| crystal | symmetry | method | calculated band-gap energy [eV] |
|---|---|---|---|
| NH₄NaLi₂Lu₃Be₂F₁₇ | R3 | HSE06 | 8.91 |